Simulation summary

Compound	Symmetry	Functional	Energy of mixing from GeSiN2O and TiSiN2O in the Cc structure [meV/atom]
TiGeSi2N4O2	P1, #1	optB86b-vdW	9.247